First-principles data

r2SCAN meta-GGA gives a (100)-oriented slab of Ga3 Y1 Zn1 (about 8 Å thick, with In for the outermost Ga) a work function of 4.0 eV.
DFT (PBEsol) gives a tetragonal Sn1 Ti2(001) slab [I4/mmm, tetragonal] (4.5 Å film) a work function of 3.4 eV.
r2SCAN meta-GGA predicts that the (110) surface of Sr5MgIn4 [P4/mmm] (11.4 Å film) has a work function of 2.9 eV.
rVV10 gives a sheet of HfZrSeTe3 [Cm] (2 layers) a work function of 5.0 eV.
r2SCAN meta-GGA gives an orthorhombic Cu1 Mg2(010) slab [Fddd, orthorhombic] (4.5 Å film) a work function of 3.7 eV.
r²SCAN+D3(BJ) gives a 2D form of orthorhombic Nb1 Ni1 Te5 [Cmcm, orthorhombic] (1 layer) a work function of 4.9 eV.
PBEsol+D3(BJ) predicts that a cubic Ca6 O1 Sn2(111) slab [Fm-3m, cubic] (16.9 Å film) has a work function of 3.3 eV.
r2SCAN meta-GGA predicts that an orthorhombic Nb6 Pd1 Ta5(001) slab [Immm, orthorhombic] (6.9 Å film) has a work function of 4.6 eV.
DFT-LDA predicts that a L12 NbRh3(311) slab (5.8 Å film) has a work function of 4.4 eV.
DFT (PBEsol) gives a (110)-oriented slab of Ag1 Au1 Sc1 Y1 (about 10 Å thick, with Cu for the outermost Ag) a work function of 3.4 eV.
r2SCAN meta-GGA predicts that a tetragonal Ag5 Mg1 Sr1(100) slab [I-4m2, tetragonal] (10.8 Å film) has a work function of 3.9 eV.
HSE06+D3(BJ) gives a 2D form of hexagonal As1 Se3 Sn1 [P6_3mc, hexagonal] (2 layers) a work function of 5.2 eV.
r2SCAN meta-GGA predicts that a monoclinic Ag1 Cl6 In1 Rb1(100) slab [C2, monoclinic] (10.4 Å film) has a work function of 6.6 eV.
DFT (PBEsol) gives an orthorhombic Al5 Ba1 Pd2(010) slab [Immm, orthorhombic] (14.6 Å film) a work function of 3.6 eV.
HSE06 hybrid DFT predicts that a (001)-oriented slab of Fe2 Ni6 Pd1 (about 7 Å thick (on the ordered crystal's own axes)) (remark: doubtful: the cells may be in different spin or electronic states, so their differences needn't come from the stated change) has a work function of 3.9 eV.
DFT (PBEsol) gives an orthorhombic Cu2 Hg1 Se2 Si1 Te2(110) slab [Fmm2, orthorhombic] (5.9 Å film) a work function of 5.3 eV.
HSE06 hybrid DFT gives the (110) surface of Sc6As2S [C2/m] (7.0 Å film) a work function of 3.5 eV.
AM05 predicts that an orthorhombic Al1 Ti1(010) slab [Pmma, orthorhombic] (13.5 Å film) has a work function of 3.6 eV.
r2SCAN meta-GGA predicts that a monoclinic Ag1 O2 Pt1(001) slab [P2/m, monoclinic] (8.4 Å film) has a work function of 5.8 eV.
r2SCAN meta-GGA predicts that a tetragonal Pd1 Ru4 Si5(110) slab [P4/mmm, tetragonal] (6.2 Å film) has a work function of 4.9 eV.
HSE06 hybrid DFT gives a tetragonal Ru1 Sn3 Sr1(100) slab [I4mm, tetragonal] (9.6 Å film) a work function of 3.9 eV.
HSE12s gives a (110) film of NbPd2 (about 9 Å thick) a work function of 4.7 eV.
r2SCAN meta-GGA predicts that a tetragonal Ag1 Au4 Nb1(110) slab [P4/mmm, tetragonal] (8.1 Å film) has a work function of 4.7 eV.
r2SCAN meta-GGA predicts that a monoclinic Ge1 Si1 Ti1 Zr1(010) slab [Pm, monoclinic] (9.2 Å film) has a work function of 3.7 eV.